We ran LDA (VWN) on IrCo7 (space group Fm-3m) and found that its magnetic moment per atom is 1.4 μB/atom.
When FeRh<sub>2</sub>In (space group #123) (uniaxial strain ∥ [100]: -4.5%, transverse dimensions constant) is calculated with AM05, the magnetic moment per atom is 1.1 μB/atom.
When NbVF<sub>6</sub> (space group #139) ((001) in-plane biaxial strain of +1.5%) is calculated with WC, the magnetic moment per atom is 0.0 μB/atom.
When vanadium(IV) sulfide (space group #205) (using the MnS<sub>2</sub> cell parameters) is calculated with DFT-HSE06, the magnetic moment per atom is 1.0 μB/atom.